Calculated properties

According to LAK, In4AlSb5 in R3m has an atomic volume of 36.1 Å^3/atom.
At the PBE level, Sc4Y3N7 in C2/m, #12 ((001) biaxial strain, ε = -1.2%) shows an atomic volume of 12.7 Å^3/atom.
According to PBE, HZO in Cmmm, #65 has a theoretical min. direct gap of 3.588 eV.
According to revPBE+D3(BJ), NaCsO8I2 in R-3m, #166 has an effective mass of electrons of 0.70 mₑ.
At the PBEsol level, NiPdGe2 in Pmn2_1, #31 (-2.4% strain applied along the [010] axis) shows a unit cell dimension a of 3.568 Å, a unit-cell parameter b of 5.403 Å, a c of 6.007 Å, a mass density of 8.899 g cm⁻³, an average nearest-neighbor distance ⟨d_NN⟩ of 2.405 Å and a shortest bond length from Ge to its first coordination sphere of 2.390 Å.
According to PBE+D3, A7 antimony (+2% biaxial strain parallel to (0001), zero out-of-plane strain) (remark: doubtful) has a N(E) within ~0.2 eV of E_F of 0.064 states/eV per atom.
At the MS2 level, Al2Ni in P-3m1, #164 ((0001) biaxial strain, ε = +1.5%) shows an atomic volume of 13.8 Å^3/atom.
At the PBE level, rutile TiO2 in P42/mnm (+2.4% biaxial strain in the (001) plane) shows an E_strained − E_unstrained of 11.89 meV atom⁻¹ and an average of the two in-plane principal stresses (tension taken as positive) of 7.180 GPa.
According to PBE0@PBE, ZnMg2CdS3Se in Cm, #8 (+2.4% biaxial strain parallel to (001), zero out-of-plane strain) has a theoretical min. direct gap of 3.517 eV.
At the PBEsol level, AlGa2BN4 in Pm, #6 shows a hole conductivity effective mass (directional harmonic mean) of 0.611 mₑ.
According to PBEsol, Co7Mo3W3 in R3m, #160 (+1% strain applied along the [0001] axis) has a N(E) within ~0.4 eV of E_F of 1.144 states/eV per atom, a spin polarisation in the vicinity of the Fermi level of -5.13 %, a largest local magnetic moment (spin contribution) of 0.921 μB, an E_strained − E_unstrained of 1.850 meV atom⁻¹ and a σ (uniaxial, tension positive) of 4.829 GPa.
At the HSE06@PBE level, PbCa3F8 in Cmmm, #65 ((001) biaxial strain, ε = +3%) shows a theoretical energy band gap of 6.27 eV.
According to PET-OMat-S (machine-learned potential), NbTaHfN3 in P2_1/m, #11 has a Voigt–Reuss–Hill shear modulus of 129.9 GPa, a VRH-averaged elastic modulus E of 336.8 GPa, a VRH Poisson's ratio of 0.296, a longitudinal sound speed in the polycrystalline material of 6.071 km s⁻¹, an isotropic aggregate V_S of 3.267 km s⁻¹ and a Debye temperature from elastic wave velocities of 484.7 K.
At the LDA level, AlGa7N8 in Cm, #8 shows a hole conductivity effective mass (directional harmonic mean) of 0.427 mₑ.
At the PET-OMat-S (machine-learned potential) level, Ni2PdIrSi2Ge2 in Pm, #6 shows an atomic volume of 14.3 Å^3/atom.
At the MACE-MPA-0+D3(BJ) (machine-learned potential) level, In2GaAlO6 in P-6m2 (-0.8% uniaxial strain along [0001]) shows an atomic volume of 11.4 Å^3/atom.
According to r2SCAN, AgLi2Sb in Cmcm, #63 ((001) biaxial strain, ε = +1.6%) has an E_strained − E_unstrained of 1.875 meV atom⁻¹ and an average of the two in-plane principal stresses (tension taken as positive) of 0.878 GPa.
According to PBEsol, BaCaF4 in R-3m (+1.5% biaxial strain in the (11-20) plane) (remark: doubtful) has a hole conductivity effective mass (directional harmonic mean) of 3.486 mₑ.
According to CHGNet 0.3.0 (machine-learned potential), tetragonal VPbO3 ((001) biaxial strain, ε = +0.75%) (remark: doubtful: it relaxed to a cell whose proportions differ from the given one's by over 8%) has an E_strained − E_unstrained of 0.690 meV atom⁻¹ and an average of the two in-plane principal stresses (tension taken as positive) of 1.049 GPa.
At the PBE level, Heusler Zn2CuAu in Fm-3m, #225 (-1% strain applied along the [111] axis) shows a theoretical energy band gap of 0.00 eV.
According to TPSS, TaReS4 in P-6m2 has a N(E) within ~0.2 eV of E_F of 0.691 states/eV per atom.
According to PET-MAD-S 1.6 (machine-learned potential), Ir2TiHfSi4 in Pm, #6 (-3% strain applied along the [010] axis) has an atomic volume of 14.7 Å^3/atom.
At the PW91 level, a nanosheet of GeSSe (-1.5% in-plane biaxial strain) (remark: doubtful) shows an ionization potential of 5.90 eV.
At the r2SCAN level, Zn3Cd2Mg3S8 in Cmm2, #35 (constrained to the Mg3Cd2Zn3Se8 lattice) shows an effective mass of electrons of 0.21 mₑ.
According to PBEsol, Mg3Sn2As2O2 in I4/mmm, #139 has a mass density of 5.166 g cm⁻³, an average nearest-neighbor distance ⟨d_NN⟩ of 2.443 Å, a unit cell dimension a of 4.166 Å, a c of 18.23 Å and a mean distance between the tin site and the 4 closest atoms of 2.586 Å.
According to PBE+D3(BJ), WSSe in P-6m2, #187 has a lowest zone-center optical phonon frequency (negative if imaginary) of 28.85 cm⁻¹.
According to r2SCAN, a nanosheet of CdBrI (-0.8% in-plane biaxial strain) has an E_strained − E_unstrained of 0.856 meV atom⁻¹ and an avg. in-plane σ_2D (tension > 0) of -0.327 N/m.
According to PBEsol, Al2PAs in P3m1, #156 has a lowest zone-center optical phonon frequency (negative if imaginary) of 82.38 cm⁻¹ and an average high-frequency dielectric constant of 8.957.
According to HSE06@PBE, hexagonal GST-225 has a theoretical energy band gap of 0.57 eV. Measurements on it find an optical gap of 0.5 eV (hexagonal).
According to r²SCAN+rVV10, Mn3AlC in Pm-3m has a N(E) within ~0.2 eV of E_F of 0.528 states/eV per atom, a spin polarisation in the vicinity of the Fermi level of -36.63 % and a largest local magnetic moment (spin contribution) of 3.251 μB. Measurements on Mn3AlC (Pm-3m) find an ordered moment of 1.25 μB (perovskite type, for Mn).
According to PBE, Pb2SbTaO6 in Pmm2, #25 (remark: doubtful: it includes the strain energy of another functional's geometry) has a ΔH_f of -1.65 eV per atom.
According to PBE, NaLiFe2O4 in P2/m has a N(E) within ~0.2 eV of E_F of 0.541 states/eV per atom, a spin polarisation in the vicinity of the Fermi level of -89.47 % and a largest local magnetic moment (spin contribution) of 3.836 μB.